First-principles data

Within PBEsol ΔSCF on r2SCAN+rVV10 geometries, a surface Ir atom (bonded to H and 9 Ir, and to C of the adsorbate; 0.3 Å above the adsorbate-free surface's top heavy atom) beside the adsorbed product of the step C5H5* → C5H4* + H* (earlier: Cp is adsorbed alone) on clean Ir(111) (coverage 0.98 per nm²) (remark: its lab check passed, but had no case like this; the product may have lower forms) is found to have an Ir 4f7/2 core-level binding energy (CLBE, Fermi-level reference, aligned to one measured peak) of 60.58 eV and an E_B(Ir 4f7/2) − E_B(substrate Ir 4f7/2) of -0.23 eV.